isolated slab with 6 metal-atom layers built from bulk P21/c ZrO2 in the (-111) orientation, bare, doped with 2 La for Zr and 1 O vacancy per 44 Å² cell, dopants in the second cation layer
functional: one-shot HSE06 on r2SCAN+rVV10 orbitals and geometries
remark: the same calculation in r2SCAN+rVV10 missed its lab check; includes a move of the O vacancy to the surface
ΔE_seg referenced to the film's central layers (negative if exothermic): -0.396 eV per La

substrate-free TiO2 film (tetragonal rutile, P42/mnm) with (110) orientation and 6 layers of cations, 2×1 cell, bare, doped with 2 La for Ti and 1 O vacancy per 38 Å² cell, dopants in the second cation layer
functional: r2SCAN on r2SCAN+rVV10 geometries
remark: the same calculation in r2SCAN+rVV10 missed its lab check
ΔE_seg referenced to the film's central layers (negative if exothermic): -0.092 eV per La

freestanding Hf0.5Zr0.5O2 membrane with (001) faces and 6 cation layers, derived from the polar oIII polymorph (Pca2_1), polar axis c, Hf and Zr in alternate planes, 1×2 cell, with 2 × (OH⁻ added on the positive face and H⁺ added on the negative face), doped with 1 La for Hf and 1 F for O per 53 Å² cell, dopants in the outermost cation layer at the polarization's negative face
functional: PBEsol on r2SCAN+rVV10 geometries
remark: the same calculation in r2SCAN+rVV10 missed its lab check; includes a lasting rearrangement of the host with the dopants in the middle; includes a rearrangement of a face with the dopants in the middle
ΔE_seg referenced to the film's central layers (negative if exothermic): -1.784 eV per La

a free-standing (10-10) film of 6 cation layers cut from wurtzite (P63mc) AlN, 3×2 cell, bare, doped with 1 La for Al per 92 Å² cell, dopants in the second cation layer
functional: r2SCAN on r2SCAN+rVV10 geometries
remark: the same calculation in r2SCAN+rVV10 missed its lab check
ΔE_seg referenced to the film's central layers (negative if exothermic): -0.895 eV per La